Computed values

Formula & Space group & System & Theory & Result & measured \\
\hline
HfWTi$_2$Si$_4$ & No. 6 & on the lattice of HfZrTi2Si4 & PBEsol & D(E) averaged from about 0.2 eV below to about 0.2 eV above E$_F$ 0.555 states/eV per atom & - \\
Cd$_2$Hg$_3$STe$_4$ & No. 160 & - & PET-MAD-S 1.6+D3(BJ) (machine-learned potential) & bulk elastic modulus 44 GPa & - \\
GaB$_3$N$_3$As & No. 160 & - & BEEF-vdW & V/N 9 Å3/atom & - \\
alpha-cristobalite-like CO2 & P41212 & - & r2SCAN & Voigt–Reuss–Hill shear modulus 146.4 GPa; Hill-averaged Young's modulus 327.3 GPa; single-crystal elastic constant C11 369.1 GPa; single-crystal elastic constant C12 27.57 GPa; single-crystal elastic constant C13 69.27 GPa; single-crystal elastic constant C33 230.6 GPa & CO2 (solid, Pa-3): Young's modulus = 13.12 GPa (80 K) \\